Calculations on InKLi2Cl6 [R-3, #148] with DFT-PBEsol yield a Voigt–Reuss–Hill shear modulus of 8.74 GPa, a Hill-averaged Young's modulus of 22.26 GPa, a polycrystalline Poisson's ratio ν (Hill average) of 0.273, a polycrystalline longitudinal elastic wave velocity vl of 3.397 km s⁻¹ and a S-wave velocity of the polycrystalline material of 1.898 km s⁻¹.
With SevenNet-0 (machine-learned potential), we obtain for VLuS4 [C2/c, #15] a Voigt–Reuss–Hill shear modulus of 21.02 GPa, a Hill-averaged Young's modulus of 57.52 GPa, a polycrystalline Poisson's ratio ν (Hill average) of 0.368, a polycrystalline longitudinal elastic wave velocity vl of 4.465 km s⁻¹, a S-wave velocity of the polycrystalline material of 2.042 km s⁻¹ and a θD^el of 254.8 K.